Relaxed structures from a DFT study of the reaction O-H* + O-Zr(C5H5)(NMe2)2* → (O)2Zr(C5H5)(NMe2)* + HNMe2 (later ligand exchange; following O-H* + ZrCp(NMe2)3 → O-Zr(C5H5)(NMe2)2* + HNMe2; the grafted Zr is bonded to one O of the surface; one surface proton has also moved) on amorphous Ta2O5 with 4.7 OH per nm²

They can include metastable forms and reference structures, such as a clean host or a free molecule. Learned potentials proposed many of the starting structures, and made any amorphous part.

A slab (C9H28N2O66Ta24Zr), relaxed in r2SCAN+rVV10 with the first 49 atoms held:
130
Lattice="11.1278 0 0 -0.443 11.4116 0 0 0 30" pbc="T T F"
H 3.724 9.519 6
H 2.882 7.387 6.176
O 2.842 9.295 6.318
O 2.924 6.495 6.567
H 0.595 9.244 6.573
H 1.854 0.684 7.546
O 0.745 9.534 7.479
H 6.773 5.905 7.679
O 9.882 7.999 7.74
O 7.698 6.181 7.752
O 4.599 10.291 7.785
O 2.536 0.328 8.125
O 4.84 5.154 8.054
Ta 2.679 9.712 8.248
Ta 3.183 6.081 8.387
O 7.596 0.341 8.471
O 9.711 10.951 8.577
H 5.228 4.593 8.747
O 1.61 5.16 8.701
O 10.525 2.332 8.774
O 10.202 5.142 8.752
Ta 9.133 6.652 8.841
O 3.209 7.957 8.753
Ta 5.841 0.005 9.033
O 1.934 2.64 8.963
Ta 10.502 9.309 9.037
O 4.866 1.625 9.154
Ta 9.224 1.087 9.33
Ta 0.371 3.85 9.551
O 7.918 2.576 9.663
O 1.227 9.525 9.707
Ta 3.028 1.444 9.814
O 8.508 8.423 9.819
O 3.427 10.754 9.916
O -0.254 7.551 10.129
O 3.652 5.793 10.381
O 8.093 5.995 10.474
O 5.946 4.169 10.618
O 5.814 10.594 10.649
Ta 7.89 4.029 10.814
O 9.86 3.814 10.904
O 9.649 0.663 11.041
O 5.704 8.032 10.97
O 10.435 9.963 11.014
O 1.763 1.004 11.234
O 3.557 2.826 11.165
O 1.224 3.877 11.188
Ta 7.494 7.897 11.373
O 2.809 8.551 11.393
Ta 4.319 4.612 11.555
Ta 0.803 8.411 11.568
Ta 4.37 9.516 11.557
Ta -0.223 11.397 12.227
O -0.047 2.024 12.542
O 1.308 6.803 12.506
O 7.71 9.347 12.493
O 3.789 11.155 12.509
O 7.996 3.499 12.584
Ta 1.943 2.717 12.71
O 10.246 8.058 12.731
O 1.003 9.987 12.713
O 5.351 5.542 12.875
Ta 10.024 3.562 12.981
O 2.909 4.607 12.963
O 9.972 5.4 12.974
O 7.707 6.77 12.988
O 4.825 8.944 13.334
O 3.572 2.267 13.642
O 9.696 11.101 13.695
O 1.61 0.881 13.779
O 0.771 3.899 13.847
Ta 3.463 0.361 14.059
Ta 1.742 5.801 14.117
Ta 9.641 6.969 14.072
O 6.551 11.167 14.084
Ta 6.499 5.923 14.309
Ta 8.204 10.155 14.26
O 2.978 7.15 14.61
O 9.354 3.093 14.739
O 8.658 8.425 14.931
O 2.879 10.023 14.946
O 0.115 6.58 14.963
Ta 4.112 8.598 15.061
O 6.248 4.215 15.175
O 8.313 5.612 15.166
O 5.666 7.204 15.267
O 4.797 0.748 15.415
Ta 7.935 3.653 15.837
O 2.301 5.004 15.824
Ta 6.551 0.176 15.914
H 1.978 4.136 16.077
O 7.941 10.749 16.067
O 5.349 9.682 16.242
O 7.278 1.939 16.28
H 4.59 5.991 17.124
O 3.609 8.174 17.06
H 7.889 7.513 17.216
H 3.081 7.393 17.256
O 8.418 4.189 17.596
H 7.655 9.848 17.626
H 9.365 8.371 17.704
H 8.672 5.103 17.761
O 5.877 11.315 17.935
C 8.376 8.038 18.035
C 4.929 5.874 18.149
H 5.617 5.017 18.162
Zr 5.112 9.07 18.3
N 7.558 9.204 18.425
H 6.48 0.642 18.527
N 5.598 7.058 18.66
H 4.061 5.583 18.77
H 8.494 7.368 18.886
H 2.008 9.155 18.946
H 3.638 0.14 18.975
H 9.225 10.143 19.353
C 2.884 9.415 19.52
C 3.508 10.683 19.533
C 8.18 9.893 19.566
H 6.957 5.857 19.742
H 7.64 10.813 19.783
C 6.257 6.692 19.896
H 6.82 7.521 20.325
C 3.627 8.543 20.344
H 8.153 9.252 20.449
C 4.636 10.592 20.378
H 3.414 7.499 20.521
H 5.32 11.392 20.617
H 5.536 6.356 20.663
C 4.712 9.274 20.876
H 5.459 8.898 21.559

A slab (C9H28N2O66Ta24Zr), relaxed in r2SCAN+rVV10 with the first 49 atoms held:
130
Lattice="11.1278 0 0 -0.443 11.4116 0 0 0 30" pbc="T T F"
H 3.724 9.519 6
H 2.882 7.387 6.176
O 2.842 9.295 6.318
O 2.924 6.495 6.567
H 0.595 9.244 6.573
H 1.854 0.684 7.546
O 0.745 9.534 7.479
H 6.773 5.905 7.679
O 9.882 7.999 7.74
O 7.698 6.181 7.752
O 4.599 10.291 7.785
O 2.536 0.328 8.125
O 4.84 5.154 8.054
Ta 2.679 9.712 8.248
Ta 3.183 6.081 8.387
O 7.596 0.341 8.471
O 9.711 10.951 8.577
H 5.228 4.593 8.747
O 1.61 5.16 8.701
O 10.525 2.332 8.774
O 10.202 5.142 8.752
Ta 9.133 6.652 8.841
O 3.209 7.957 8.753
Ta 5.841 0.005 9.033
O 1.934 2.64 8.963
Ta 10.502 9.309 9.037
O 4.866 1.625 9.154
Ta 9.224 1.087 9.33
Ta 0.371 3.85 9.551
O 7.918 2.576 9.663
O 1.227 9.525 9.707
Ta 3.028 1.444 9.814
O 8.508 8.423 9.819
O 3.427 10.754 9.916
O -0.254 7.551 10.129
O 3.652 5.793 10.381
O 8.093 5.995 10.474
O 5.946 4.169 10.618
O 5.814 10.594 10.649
Ta 7.89 4.029 10.814
O 9.86 3.814 10.904
O 9.649 0.663 11.041
O 5.704 8.032 10.97
O 10.435 9.963 11.014
O 1.763 1.004 11.234
O 3.557 2.826 11.165
O 1.224 3.877 11.188
Ta 7.494 7.897 11.373
O 2.809 8.551 11.393
Ta 0.812 8.484 11.524
Ta 4.342 4.622 11.551
Ta 4.383 9.514 11.613
Ta 0.191 0.011 12.25
O 1.252 6.73 12.328
O -0.032 2.036 12.54
O 7.761 9.381 12.457
O 8.011 3.547 12.601
O 3.793 11.153 12.552
Ta 1.977 2.686 12.71
O 0.993 10.01 12.711
O 5.385 5.587 12.832
O 10.292 8.084 12.774
Ta 10.064 3.592 12.984
O 2.954 4.564 12.979
O 10.034 5.434 12.968
O 7.753 6.813 12.981
O 4.824 8.922 13.338
O 3.58 2.218 13.647
O 9.632 11.14 13.684
O 1.59 0.868 13.792
O 0.828 3.909 13.86
Ta 1.712 5.855 13.873
Ta 3.436 0.316 14.113
Ta 9.665 6.981 14.095
Ta 8.157 10.107 14.207
Ta 6.511 5.963 14.3
O 3.067 7.047 14.262
O 6.529 10.95 14.288
O 9.432 3.12 14.721
O 0.185 6.603 14.93
O 2.807 9.939 14.912
O 8.664 8.43 14.982
O 8.321 5.602 15.114
Ta 4.046 8.521 15.123
O 6.177 4.303 15.179
O 5.719 7.261 15.27
O 4.616 0.688 15.591
Ta 7.872 3.577 15.708
O 7.198 1.886 15.816
O 2.337 5.303 15.995
Ta 6.354 0.116 16.205
O 7.956 10.747 16.192
H 2.702 6.144 16.393
O 5.114 9.616 16.431
H 1.612 5.007 16.556
O 3.366 7.702 16.744
H 8.48 10.492 16.952
H 7.269 8.349 17.197
O 8.243 3.872 17.545
H 5.505 6.367 17.496
H 3.45 0.022 17.723
H 1.3 9.366 17.772
O 6.49 0.32 17.967
H 8.013 3.178 18.173
H 4.499 5.083 18.151
C 7.475 8.374 18.267
Zr 4.277 8.629 18.296
C 5.177 5.902 18.434
H 8.489 8.765 18.424
C 2.9 10.715 18.523
C 1.996 9.629 18.554
H 6.522 10.174 18.642
H 7.454 7.356 18.658
H 6.068 5.457 18.9
N 6.476 9.191 18.974
N 4.525 6.861 19.314
C 2.237 8.893 19.738
C 3.691 10.662 19.694
H 4.494 11.348 19.92
H 1.729 7.989 20.036
H 3.45 5.389 20.373
C 6.743 9.181 20.417
C 3.284 9.537 20.445
C 4.133 6.235 20.55
H 7.79 9.432 20.624
H 6.531 8.189 20.818
H 6.107 9.909 20.917
H 5.001 5.828 21.091
H 3.63 6.942 21.209
H 3.706 9.215 21.385

A slab (C9H28N2O66Ta24Zr), relaxed in r2SCAN+rVV10 with the first 49 atoms held:
130
Lattice="11.1278 0 0 -0.443 11.4116 0 0 0 30" pbc="T T F"
H 3.724 9.519 6
H 2.882 7.387 6.176
O 2.842 9.295 6.318
O 2.924 6.495 6.567
H 0.595 9.244 6.573
H 1.854 0.684 7.546
O 0.745 9.534 7.479
H 6.773 5.905 7.679
O 9.882 7.999 7.74
O 7.698 6.181 7.752
O 4.599 10.292 7.785
O 2.536 0.328 8.125
O 4.84 5.154 8.054
Ta 2.679 9.712 8.248
Ta 3.183 6.081 8.387
O 7.596 0.341 8.471
O 9.711 10.951 8.577
H 5.228 4.592 8.747
O 1.61 5.16 8.701
O 10.525 2.332 8.774
O 10.202 5.142 8.752
Ta 9.133 6.652 8.841
O 3.209 7.957 8.753
Ta 5.841 0.005 9.033
O 1.934 2.64 8.963
Ta 10.502 9.309 9.037
O 4.866 1.625 9.154
Ta 9.224 1.087 9.33
Ta 0.372 3.85 9.551
O 7.918 2.576 9.663
O 1.227 9.526 9.707
Ta 3.028 1.444 9.814
O 8.508 8.423 9.819
O 3.427 10.754 9.916
O -0.254 7.551 10.128
O 3.652 5.792 10.381
O 8.093 5.994 10.474
O 5.946 4.169 10.618
O 5.814 10.594 10.649
Ta 7.89 4.029 10.814
O 9.86 3.814 10.904
O 9.649 0.663 11.041
O 5.704 8.032 10.97
O 10.435 9.963 11.014
O 1.763 1.004 11.234
O 3.557 2.826 11.165
O 1.224 3.877 11.188
Ta 7.494 7.897 11.373
O 2.809 8.551 11.393
Ta 4.327 4.611 11.549
Ta 0.808 8.433 11.543
Ta 4.377 9.512 11.608
Ta -0.214 11.408 12.218
O 1.224 6.768 12.411
O 7.699 9.409 12.469
O 3.763 11.197 12.515
O -0.048 2.034 12.563
O 8.006 3.509 12.593
Ta 1.949 2.717 12.714
O 10.197 8.097 12.699
O 0.99 9.986 12.723
O 5.363 5.525 12.88
Ta 10.029 3.586 13.002
O 2.924 4.592 12.954
O 9.968 5.427 12.975
O 7.689 6.824 12.987
O 4.821 8.995 13.344
O 3.567 2.273 13.677
O 9.692 11.11 13.693
O 1.615 0.87 13.77
O 0.797 3.923 13.844
Ta 1.745 5.834 14.008
Ta 3.461 0.365 14.08
Ta 9.654 7.008 14.064
O 3.083 7.13 14.232
Ta 8.192 10.148 14.163
O 6.684 11.279 14.247
Ta 6.472 5.966 14.321
O 9.429 3.208 14.789
O 0.145 6.659 14.91
O 8.665 8.478 14.96
O 2.882 10.048 14.999
O 8.318 5.696 15.121
Ta 4 8.531 15.136
O 6.25 4.332 15.299
O 5.681 7.275 15.275
O 4.796 0.775 15.477
O 2.303 5.277 15.837
Ta 7.995 3.8 15.886
Ta 6.516 0.343 16.059
O 7.336 2.03 16.194
O 5.382 9.694 16.163
O 7.976 10.724 16.179
H 1.754 4.64 16.302
H 6.038 9.118 16.578
H 2.965 6.879 16.731
O 3.361 7.772 16.778
H 8.333 10.24 16.929
H 7.922 7.424 16.952
O 8.379 4.309 17.604
H 5.132 2.873 17.831
H 3.707 4.899 17.913
O 6.376 0.164 17.975
C 7.656 7.443 18
H 5.425 7.455 17.965
H 5.619 10.79 18.428
C 6.347 7.469 18.532
C 5.515 3.14 18.824
H 6.547 2.763 18.882
C 4.091 5.068 18.927
H 9.647 7.361 19
N 5.445 4.581 19.051
H 4.038 6.135 19.136
C 8.569 7.395 19.085
Zr 7.363 5.185 19.184
H 4.943 2.585 19.578
H 3.427 4.545 19.629
C 6.452 7.435 19.946
C 7.824 7.403 20.289
H 10.004 5.014 20.38
H 5.626 7.426 20.642
N 8.108 4.213 20.826
C 9.505 4.41 21.146
H 10.044 3.453 21.198
H 8.23 7.369 21.289
H 6.378 3.292 21.561
C 7.429 3.418 21.824
H 7.881 2.42 21.913
H 9.64 4.92 22.113
H 7.476 3.888 22.818

A slab (C9H28N2O66Ta24Zr), relaxed in r2SCAN+rVV10 with the first 49 atoms held:
130
Lattice="11.1278 0 0 -0.443 11.4116 0 0 0 30" pbc="T T F"
H 3.724 9.519 6
H 2.882 7.387 6.176
O 2.842 9.295 6.318
O 2.924 6.495 6.567
H 0.595 9.244 6.573
H 1.854 0.684 7.546
O 0.745 9.534 7.479
H 6.773 5.905 7.679
O 9.882 7.999 7.74
O 7.698 6.181 7.752
O 4.599 10.291 7.785
O 2.536 0.328 8.125
O 4.84 5.154 8.054
Ta 2.679 9.712 8.248
Ta 3.183 6.081 8.387
O 7.596 0.341 8.471
O 9.711 10.951 8.577
H 5.228 4.593 8.747
O 1.61 5.16 8.701
O 10.525 2.332 8.774
O 10.202 5.142 8.752
Ta 9.133 6.652 8.841
O 3.209 7.957 8.753
Ta 5.841 0.005 9.033
O 1.934 2.64 8.963
Ta 10.502 9.309 9.037
O 4.866 1.625 9.154
Ta 9.224 1.087 9.33
Ta 0.371 3.85 9.551
O 7.918 2.576 9.663
O 1.227 9.525 9.707
Ta 3.028 1.444 9.814
O 8.508 8.423 9.819
O 3.427 10.754 9.916
O -0.254 7.551 10.129
O 3.652 5.793 10.381
O 8.093 5.995 10.474
O 5.946 4.169 10.618
O 5.814 10.594 10.649
Ta 7.89 4.029 10.814
O 9.86 3.814 10.904
O 9.649 0.663 11.041
O 5.704 8.032 10.97
O 10.435 9.963 11.014
O 1.763 1.004 11.234
O 3.557 2.826 11.165
O 1.224 3.877 11.188
Ta 7.494 7.897 11.373
O 2.809 8.551 11.393
Ta 4.335 4.614 11.547
Ta 0.819 8.476 11.527
Ta 4.382 9.51 11.624
Ta 0.226 0.013 12.222
O 1.291 6.746 12.365
O -0.05 2.037 12.549
O 7.728 9.388 12.476
O 3.807 11.212 12.539
O 8.005 3.538 12.594
Ta 1.944 2.709 12.712
O 1.021 10.009 12.69
O 10.312 8.078 12.784
O 2.923 4.606 12.927
O 5.388 5.514 12.878
Ta 10.04 3.598 12.989
O 9.999 5.438 12.979
O 7.731 6.827 13.003
O 4.776 8.924 13.336
O 1.619 0.87 13.744
O 9.731 11.097 13.702
O 3.505 2.334 13.785
O 0.805 3.914 13.845
Ta 1.718 5.875 13.919
Ta 3.471 0.353 14.104
Ta 9.665 6.997 14.119
Ta 8.207 10.17 14.179
O 6.785 11.368 14.203
Ta 6.514 5.936 14.324
O 2.97 7.081 14.503
O 9.404 3.134 14.74
O 0.178 6.549 14.963
O 8.68 8.46 14.968
O 2.854 10.05 14.971
O 8.336 5.642 15.147
O 6.25 4.266 15.245
Ta 4.095 8.6 15.236
H 3.177 3.867 15.274
O 5.605 7.143 15.302
O 4.778 0.802 15.475
O 2.767 4.669 15.653
Ta 7.975 3.671 15.848
H 3.503 5.225 15.946
O 5.433 9.757 15.919
Ta 6.469 0.192 16.072
O 7.349 1.974 16.221
O 8.026 10.703 16.182
H 8.222 10.031 16.841
O 3.492 8.081 16.962
O 8.472 4.183 17.606
H 6.419 8.027 17.789
H 3.229 10.629 17.817
O 6.316 0.048 17.948
H 1.534 11.059 18.032
H 8.448 3.556 18.334
H 2.063 5.586 18.252
H 5.639 10.609 18.436
C 2.468 10.863 18.575
H 4.7 5.361 18.714
H 7.496 9.109 18.686
C 6.634 8.43 18.783
Zr 3.573 8.301 18.919
H 3.238 0.378 19.064
C 2.591 5.967 19.113
N 5.482 9.144 19.318
C 3.981 5.855 19.354
H 6.956 7.605 19.437
N 2.316 9.775 19.536
H 0.313 10.209 20.032
C 2.027 6.713 20.172
H 0.986 6.984 20.266
C 1.293 10.058 20.509
H 6.611 10.443 20.545
C 4.272 6.519 20.571
C 5.787 9.72 20.62
H 5.248 6.611 21.025
H 4.914 10.245 21.013
C 3.065 7.049 21.077
H 1.521 10.975 21.071
H 1.201 9.24 21.223
H 6.087 8.953 21.35
H 2.958 7.627 21.983

A slab (C7H21NO66Ta24Zr), relaxed in r2SCAN+rVV10 with the first 49 atoms held:
120
Lattice="11.1278 0 0 -0.443 11.4116 0 0 0 30" pbc="T T F"
H 3.724 9.519 6
H 2.882 7.387 6.176
O 2.842 9.295 6.318
O 2.924 6.495 6.567
H 0.595 9.244 6.573
H 1.854 0.684 7.546
O 0.745 9.534 7.479
H 6.773 5.905 7.679
O 9.882 7.999 7.74
O 7.698 6.181 7.752
O 4.599 10.291 7.785
O 2.536 0.328 8.125
O 4.84 5.154 8.054
Ta 2.679 9.712 8.248
Ta 3.183 6.081 8.387
O 7.596 0.341 8.471
O 9.711 10.951 8.577
H 5.228 4.593 8.747
O 1.61 5.16 8.701
O 10.525 2.332 8.774
O 10.202 5.142 8.752
Ta 9.133 6.652 8.841
O 3.209 7.957 8.753
Ta 5.841 0.005 9.033
O 1.934 2.64 8.963
Ta 10.502 9.309 9.037
O 4.866 1.625 9.154
Ta 9.224 1.087 9.33
Ta 0.371 3.85 9.551
O 7.918 2.576 9.663
O 1.227 9.525 9.707
Ta 3.028 1.444 9.814
O 8.508 8.423 9.819
O 3.427 10.754 9.916
O -0.254 7.551 10.129
O 3.652 5.793 10.381
O 8.093 5.995 10.474
O 5.946 4.169 10.618
O 5.814 10.594 10.649
Ta 7.89 4.029 10.814
O 9.86 3.814 10.904
O 9.649 0.663 11.041
O 5.704 8.032 10.97
O 10.435 9.963 11.014
O 1.763 1.004 11.234
O 3.557 2.826 11.165
O 1.224 3.877 11.188
Ta 7.494 7.897 11.373
O 2.809 8.551 11.393
Ta 4.33 4.61 11.545
Ta 0.823 8.477 11.528
Ta 4.385 9.515 11.634
Ta 0.226 0.014 12.221
O 1.31 6.76 12.405
O 7.738 9.386 12.474
O 3.801 11.231 12.533
O -0.054 2.038 12.554
O 8.003 3.535 12.594
Ta 1.942 2.704 12.712
O 1.019 10.008 12.69
O 10.317 8.077 12.782
O 2.919 4.613 12.926
O 5.388 5.499 12.88
Ta 10.03 3.596 12.991
O 9.997 5.437 12.976
O 7.735 6.824 13.001
O 4.786 8.955 13.342
O 1.623 0.87 13.735
O 9.73 11.1 13.699
O 3.492 2.346 13.8
O 0.799 3.916 13.843
Ta 1.699 5.848 13.942
Ta 3.479 0.354 14.109
Ta 9.661 7 14.115
Ta 8.209 10.169 14.178
O 6.779 11.352 14.196
Ta 6.51 5.937 14.318
O 2.938 7.062 14.605
O 9.4 3.156 14.752
O 0.161 6.532 14.967
O 8.681 8.464 14.972
O 2.847 10.052 14.962
O 8.34 5.662 15.15
Ta 4.041 8.565 15.247
H 3.159 3.824 15.256
O 6.264 4.29 15.285
O 5.608 7.17 15.256
O 4.81 0.814 15.451
O 2.719 4.607 15.641
Ta 8.001 3.724 15.884
O 5.44 9.753 15.969
Ta 6.51 0.263 16.076
H 3.413 5.131 16.061
O 8.042 10.748 16.173
O 7.362 2.02 16.263
H 8.269 10.134 16.878
O 3.709 8.237 17.05
H 7.755 7.855 17.353
O 8.529 4.252 17.613
O 5.855 11.334 17.891
H 5.685 6.322 18.04
Zr 4.986 9.452 18.138
C 7.153 7.976 18.244
H 8.485 3.731 18.418
C 6.063 7.157 18.611
H 2.004 8.76 18.661
H 1.286 10.352 18.96
N 3.385 10.273 19.12
C 7.283 8.985 19.227
H 8.008 9.786 19.239
C 2.08 9.658 19.272
H 3.155 0.795 19.628
H 4.899 0.541 19.796
C 5.519 7.653 19.817
C 3.926 0.067 19.922
C 6.273 8.79 20.199
H 4.664 7.253 20.343
H 1.881 9.39 20.321
H 3.333 11.265 20.992
H 6.101 9.404 21.071

A slab (C7H21NO66Ta24Zr), relaxed in r2SCAN+rVV10 with the first 49 atoms held:
120
Lattice="11.1278 0 0 -0.443 11.4116 0 0 0 30" pbc="T T F"
H 3.724 9.519 6
H 2.882 7.387 6.176
O 2.842 9.295 6.318
O 2.924 6.495 6.567
H 0.595 9.244 6.573
H 1.854 0.684 7.546
O 0.745 9.534 7.479
H 6.773 5.905 7.679
O 9.882 7.999 7.74
O 7.698 6.181 7.752
O 4.599 10.291 7.785
O 2.536 0.328 8.125
O 4.84 5.154 8.054
Ta 2.679 9.712 8.248
Ta 3.183 6.081 8.387
O 7.596 0.341 8.471
O 9.711 10.951 8.577
H 5.228 4.593 8.747
O 1.61 5.16 8.701
O 10.525 2.332 8.774
O 10.202 5.142 8.752
Ta 9.133 6.652 8.841
O 3.209 7.957 8.753
Ta 5.841 0.005 9.033
O 1.934 2.64 8.963
Ta 10.502 9.309 9.037
O 4.866 1.625 9.154
Ta 9.224 1.087 9.33
Ta 0.371 3.85 9.551
O 7.918 2.576 9.663
O 1.227 9.525 9.707
Ta 3.028 1.444 9.814
O 8.508 8.423 9.819
O 3.427 10.754 9.916
O -0.254 7.551 10.129
O 3.652 5.793 10.381
O 8.093 5.995 10.474
O 5.946 4.169 10.618
O 5.814 10.594 10.649
Ta 7.89 4.029 10.814
O 9.86 3.814 10.904
O 9.649 0.663 11.041
O 5.704 8.032 10.97
O 10.435 9.963 11.014
O 1.763 1.004 11.234
O 3.557 2.826 11.165
O 1.224 3.877 11.188
Ta 7.494 7.897 11.373
O 2.809 8.551 11.393
Ta 4.327 4.606 11.542
Ta 0.824 8.478 11.53
Ta 4.386 9.508 11.63
Ta 0.216 0.014 12.227
O 1.338 6.774 12.432
O -0.058 2.04 12.546
O 7.725 9.365 12.499
O 3.78 11.216 12.522
O 8.006 3.55 12.6
Ta 1.936 2.703 12.708
O 1.03 10.017 12.685
O 10.338 8.078 12.778
O 2.923 4.612 12.929
O 5.392 5.488 12.875
Ta 10.037 3.604 12.985
O 10.019 5.441 12.958
O 7.752 6.802 12.987
O 4.777 8.952 13.346
O 1.597 0.868 13.74
O 9.731 11.084 13.713
O 3.476 2.326 13.792
O 0.802 3.915 13.846
Ta 1.713 5.849 13.964
Ta 3.446 0.327 14.092
Ta 9.669 7.002 14.104
O 6.793 11.409 14.131
Ta 8.196 10.179 14.208
Ta 6.53 5.917 14.297
O 9.419 3.148 14.748
O 2.937 7.061 14.672
O 8.682 8.441 14.948
O 0.165 6.523 14.972
O 2.853 10.045 15.004
O 8.362 5.643 15.139
H 3.162 3.788 15.23
O 5.631 7.165 15.216
O 6.286 4.278 15.284
Ta 4.072 8.567 15.256
O 4.811 0.824 15.379
O 2.745 4.576 15.635
Ta 8.029 3.727 15.878
O 5.487 9.772 15.911
Ta 6.514 0.296 15.998
H 3.463 5.083 16.035
O 7.947 10.642 16.182
O 7.409 2.012 16.261
H 7.817 9.872 16.841
O 3.904 8.245 17.09
H 6.759 6.991 17.354
H 8.498 7.247 17.452
O 8.551 4.248 17.62
O 5.722 11.406 17.825
C 7.549 7.438 17.966
N 7.312 8.864 18.145
Zr 5.27 9.444 18.11
H 8.578 3.658 18.377
H 9.307 9.304 18.667
H 7.58 6.908 18.93
C 8.288 9.44 19.056
H 8.113 10.512 19.168
H 2.369 9.187 19.343
C 3.355 9.26 19.775
H 3.988 7.131 19.878
H 4.119 0.044 19.954
C 4.214 8.172 20.053
H 8.254 8.975 20.052
C 4.044 10.45 20.092
C 5.428 8.692 20.555
C 5.328 10.1 20.572
H 6.287 8.112 20.858
H 6.103 10.792 20.864

A slab (C7H21NO66Ta24Zr), relaxed in r2SCAN+rVV10 with the first 49 atoms held:
120
Lattice="11.1278 0 0 -0.443 11.4116 0 0 0 30" pbc="T T F"
H 3.724 9.519 6
H 2.882 7.387 6.176
O 2.842 9.295 6.318
O 2.924 6.495 6.567
H 0.595 9.244 6.573
H 1.854 0.684 7.546
O 0.745 9.534 7.479
H 6.773 5.905 7.679
O 9.882 7.999 7.74
O 7.698 6.181 7.752
O 4.599 10.291 7.785
O 2.536 0.328 8.125
O 4.84 5.154 8.054
Ta 2.679 9.712 8.248
Ta 3.183 6.081 8.387
O 7.596 0.341 8.471
O 9.711 10.951 8.577
H 5.228 4.593 8.747
O 1.61 5.16 8.701
O 10.525 2.332 8.774
O 10.202 5.142 8.752
Ta 9.133 6.652 8.841
O 3.209 7.957 8.753
Ta 5.841 0.005 9.033
O 1.934 2.64 8.963
Ta 10.502 9.309 9.037
O 4.866 1.625 9.154
Ta 9.224 1.087 9.33
Ta 0.371 3.85 9.551
O 7.918 2.576 9.663
O 1.227 9.525 9.707
Ta 3.028 1.444 9.814
O 8.508 8.423 9.819
O 3.427 10.754 9.916
O -0.254 7.551 10.129
O 3.652 5.793 10.381
O 8.093 5.995 10.474
O 5.946 4.169 10.618
O 5.814 10.594 10.649
Ta 7.89 4.029 10.814
O 9.86 3.814 10.904
O 9.649 0.663 11.041
O 5.704 8.032 10.97
O 10.435 9.963 11.014
O 1.763 1.004 11.234
O 3.557 2.826 11.165
O 1.224 3.877 11.188
Ta 7.494 7.897 11.373
O 2.809 8.551 11.393
Ta 0.816 8.466 11.546
Ta 4.326 4.613 11.552
Ta 4.379 9.488 11.63
Ta 0.225 0.015 12.212
O -0.049 2.035 12.545
O 1.367 6.846 12.528
O 7.699 9.389 12.486
O 3.803 11.164 12.549
O 8.004 3.531 12.594
Ta 1.955 2.707 12.711
O 10.283 8.075 12.743
O 1.025 10.017 12.691
O 5.371 5.539 12.864
Ta 10.034 3.597 12.981
O 2.926 4.609 12.971
O 9.995 5.434 12.967
O 7.721 6.818 12.995
O 4.722 8.844 13.344
O 3.553 2.268 13.668
O 9.733 11.088 13.694
O 1.605 0.877 13.771
O 0.788 3.908 13.838
Ta 1.715 5.815 14.041
Ta 3.452 0.338 14.093
Ta 9.637 7.01 14.094
O 7.241 0.019 14.179
Ta 8.202 10.187 14.176
Ta 6.503 5.927 14.312
O 9.417 3.151 14.755
O 0.116 6.574 14.948
O 2.953 6.946 14.905
O 8.678 8.486 14.959
O 2.879 10.038 15.009
O 8.335 5.656 15.148
O 6.275 4.25 15.214
O 5.644 7.152 15.299
Ta 4.174 8.652 15.297
O 4.782 0.819 15.444
Ta 7.996 3.714 15.856
O 2.159 4.823 15.861
O 5.518 9.801 15.88
Ta 6.489 0.273 16.016
H 1.777 3.961 16.039
O 8.046 10.767 16.16
O 7.348 2.015 16.252
H 8.24 10.12 16.844
H 4.666 3.657 17.114
O 3.686 8.134 17.057
H -0.257 8.445 17.093
Zr 2.873 6.33 17.219
H 10.258 6.123 17.54
H 1.378 9.006 17.487
O 8.465 4.216 17.621
H 5.98 5.89 17.843
N 1.041 6.957 17.812
C 0.581 8.331 17.797
O 6.319 0.104 17.924
C 4.377 4.342 17.898
H 0.329 5.013 18.202
C -0.01 6.052 18.218
C 5.069 5.51 18.283
H 5.563 10.713 18.347
H 8.202 3.707 18.394
H 2.463 3.469 18.634
C 3.201 4.256 18.687
H 0.225 8.643 18.79
H 10.758 6.274 19.234
C 4.316 6.153 19.296
C 3.168 5.369 19.556
H 4.565 7.091 19.77
H 2.393 5.595 20.273
